We ran non-SCC DFTB (tight binding) on gamma-Si₃N₄ in Fd3̄m and found that its relative energy E_rel (reference: P31c structure) is 724.3 meV per atom.